First-principles data

At the r²SCAN+rVV10 level, Zr2Si(101)/hexagonal GaN(10-10) shows a shortest distance across of 2.09 Å and an interface dipole of -0.95 eV. At the HSE06 level, Al_Ge or Al_Si at the Si0.5Ge0.5/Ge(001) heterointerface (areal density 1.55 × 10¹⁴ cm⁻²) (remark: the alloy is an ordered stand-in) shows a segregation energy (from the interior of Ge) of 0.04 eV, a segregation energy (from the interior of Si0.5Ge0.5) of -0.22 eV and a partition energy (inside Si0.5Ge0.5 less inside Ge) of 0.26 eV. According to r²SCAN+rVV10, ScPt(110)/Ta3N5(001) has a shortest distance across of 2.09 Å and an interface dipole of 0.37 eV. At the r²SCAN+rVV10 level, hexagonal BN(0001)/BaCu2O2(101) shows a work of separation of 0.33 J/m², a shortest distance across of 3.12 Å and an interface dipole of 0.09 eV. According to r²SCAN+rVV10 with HSE06 band edges, I41md NbP(101) on Ibam SiSe2(010) (remark: this method failed a lab check: a barrier's change between two metals on one substrate) has an electron barrier of 1.14 eV and a hole barrier of 1.51 eV. At the r²SCAN with HSE06's opening level, a-SiO2/largely crystalline HfO2 with a dipole layer of mixed oxide, 75% Pr plus 25% P (remark: a learned potential made the glass; 4f levels left out) shows a calculated slab gap of 4.954 eV. According to r²SCAN+rVV10 with HSE06 band edges, GaSe(0001) [P63/mmc] deposited on MgAl2Se4(0001) has a valence offset (film less substrate) of -0.10 eV and a conduction offset (film less substrate) of -0.27 eV. At the r²SCAN+rVV10 with HSE06 band edges level, NiO(100) deposited on Te(10-10) shows a valence offset (film less substrate) of -1.32 eV and a conduction offset (film less substrate) of 2.90 eV.